First-principles data

- α-Ta2C, Ir_Ta, x_Ir = 16.7%: HSE06 hybrid DFT DOS near EF (about ±0.4 eV) 0.357 states/eV per atom
- AuCuSi in F-43m, neutral O interstitial, 24-atom cell: DFT (PBEsol) DOS near EF (about ±0.4 eV) 0.331 states/eV per atom
- Pd5AuIn2 in I4/mmm, neutral In-on-Pd antisite (next to 4 In and 8 Pd), 32-atom cell: MGGAC (remark: doubtful) DOS near EF (about ±0.4 eV) 0.256 states/eV per atom
- Ga6N3P2As in Pm, Cd_Ga (site 4 of 6), substituted fraction x = 1/12: r2SCAN+D3(BJ) DOS near EF (about ±0.4 eV) 0.076 states/eV per atom